Computed values

We ran DFT-r2SCAN on Ge1 Mg1 Mn1 (P4/nmm, no. 129) and found that its net spin moment is 0.00 μB per atom.
We ran DFT-r2SCAN on Cr1 Cu1 S4 Zr1 (P4_122, no. 91) and found that its net spin moment is 0.00 μB per atom.
When Mn1 Mo2 W2 (Cmme, no. 67) is calculated with DFT-r2SCAN (remark: the magnetic order is undecided), the net spin moment is 0.00 μB per atom.
When Ca1 O3 Sn1 (R3c, no. 161) is calculated with DFT-r2SCAN, the net spin moment is 0.00 μB per atom.
When MoSbO5 (Pc) is calculated with HSE06+D3, the net spin moment is 0.00 μB per atom.
When Mo1 N3 Sc2 (P6_3/mmc, no. 194) is calculated with DFT-r2SCAN, the net spin moment is 0.00 μB per atom.
When Al1 La1 S5 Si1 (C2/c, no. 15) is calculated with r2SCAN+rVV10, the net spin moment is 0.00 μB per atom.
When Ba3 Mo1 O1 Se4 (C2/m, no. 12) is calculated with DFT-r2SCAN (remark: the magnetic order is undecided), the net spin moment is 0.00 μB per atom.